First-principles data

| compound | system | method | remark | adsorption energy (negative if bound) [eV] |
|---|---|---|---|---|
| SiI4 adsorbed on β-Si3N4(0001) with 6.0 NH2 and 6.0 NH per nm² | coverage 0.67 per nm², intact | rev-vdW-DF2//r2SCAN+rVV10 | not checked against measurements | -0.47 |
| Et2S adsorbed on bare Cu(111) | intact molecule, surface coverage 1.14 nm^-2 | rev-vdW-DF2 | the same calculation in r2SCAN+rVV10 missed its lab check | -1.01 |